Simulation summary

Formula & Symmetry & Theory & Calculated bandgap energy [eV] & experimental value \\
\hline
Mo$_{2}$BrF$_{5}$ & Cm, no. 8 & r2SCAN+rVV10 & 2.13 & - \\
BiCrO$_{3}$ (bismuth chromite) & R-3, no. 148 & r2SCAN+U & 2.40 & BiCrO3 (C2/c): band gap = 2.7 eV (approximate value) \\
Au4BrCl3 & Pmm2 & DD-r2SCANH with spin-orbit coupling & 3.23 & - \\
Fr1 Lu1 S4 Si1 & P212121, #19 & HSEsol & 3.95 & - \\